At the HSE06 level, lithium substituting for gold (12-fold site) in Au7Cu2 (P-62m, #189) (substitution level 1/21) shows an energy of substitution of -1.20 eV.
According to r2SCAN, oxygen substituting for fluorine in RaFAt (P4/nmm, #129) (substitution level 1/8) has an energy of substitution of 3.86 eV.
According to r2SCAN, arsenic substituting for nitrogen (next to 6 Ta) in Ta2MoN3 (P-6m2, #187) (substitution level 1/12) has an energy of substitution of 5.29 eV.
According to SOGGA11, gallium substituting for cobalt in L12 TaCo3 (substitution level 1/24) has an energy of substitution of -0.09 eV.
According to PBEsol, manganese substituting for scandium (site 1 of 3) in MgSc5 (P-6m2, #187) (substitution level 1/20) has an energy of substitution of 0.72 eV.
According to PBEsol, chromium substituting for vanadium in VMoRu (P4/nmm, #129) (substitution level 1/8) has an energy of substitution of 0.86 eV.
According to HSE06, Al substituting for Zn (site 1 of 2) in MgZn4 (C2/m) (1 in 24) (remark: doubtful) has an energy of substitution of 0.00 eV.
According to MACE-MPA-0 (machine-learned potential), titanium substituting for hafnium in Be17Hf2 (R-3m, #166) (substitution level 1/4) has an energy of substitution of 0.30 eV.